Calculations on B4PAsSb2 (R3m) (+1% axial strain along [11-20] at fixed cross-section) with HSE06 yield a calculated band-gap energy of 1.04 eV.
With r2SCAN+SOC, we obtain for GePb5C2 (R3m) an E_f of 0.78 eV per atom.
Calculations on TaZrB4 (P6/mmm) with r²SCAN yield a calculated band-gap energy of 0.00 eV.
With HSE06, we obtain for Zn2Ga2O5 (R3m) a calculated lowest direct band-gap energy E_dir of 3.007 eV and an orientationally averaged effective hole mass (harmonic average) of 1.363 m₀.
Calculations on LiAlS2 (lithium aluminum disulfide) (P3m1) with PET-OMat-S+D3(BJ) (machine-learned potential) yield a single-crystal elastic constant C11 of 141.2 GPa, a single-crystal elastic constant C12 of 46.05 GPa, a single-crystal elastic constant C13 of 27.16 GPa, a single-crystal elastic constant C33 of 120.5 GPa and a single-crystal elastic constant C44 of -3.00 GPa.
Calculations on Zn2GaAl3O8 (R-3m) (-1.2% (0001) biaxial strain) with r²SCAN (remark: without LO-TO splitting) yield a highest phonon wavenumber at q = 0 (without LO–TO splitting) of 776 cm⁻¹.
With MACE-MPA-0 (machine-learned potential), we obtain for Al2In2N2PAs (Pmm2) ((100) in-plane biaxial strain of +2%, no out-of-plane cell relaxation) (remark: doubtful: it relaxed to a cell whose proportions differ from the given one's by over 8%) a lowest optical phonon frequency at Γ (imaginary shown as negative) of 62.32 cm⁻¹.
Calculations on V3SnN (Pm-3m) with PBEsol yield an E_f of -0.62 eV per atom.
With AM05, we obtain for Zr2VAl3 (R-3m) a D(E) averaged from about 0.2 eV below to about 0.2 eV above EF of 1.023 states/eV per atom and a largest single-site spin moment (m_max) of 0.000 μB.
Calculations on WNi4 (R-3m) with r2SCAN+SOC yield a largest single-site spin moment (m_max) of 0.751 μB and a largest orbital moment magnitude on any atom of 0.052 μB.
Calculations on Au5SiP (P4/mmm) with BLYP yield a D(E) averaged from about 0.2 eV below to about 0.2 eV above EF of 0.290 states/eV per atom.
Calculations on MgZn4Se3Te2 (Cm) with r2SCAN+D3(BJ) (remark: doubtful: it includes the strain energy of another functional's geometry) yield an E_f of -0.80 eV per atom.
With B3PW91, we obtain for ordered Cd0.75Hg0.25Te (R3m) (uniaxial [1-100] strain of +1.5%) a calculated band-gap energy of 1.09 eV. Experimentally, Cd0.75Hg0.25Te (alloy, F-43m) has an optical gap of 1.15 eV (film, electrodeposited as x = 0.72, annealed at 300 C with Hg loss, optical absorption).
With PBEsol on HSE06 bands with spin–orbit coupling, we obtain for ordered MgS0.5Te0.5 (P3m1) a hole mobility in the ab plane at 300 K of 50.90 cm2/V·s and a mean μp within the strained plane at T = 300 K of 50.90 cm2/V·s.
Calculations on Ti2Al (Immm) with PBEsol yield an E_f of -0.30 eV per atom.
Calculations on Mg2CdZn2Se5 (I-4m2) with HISS yield an incompressibility of 58 GPa.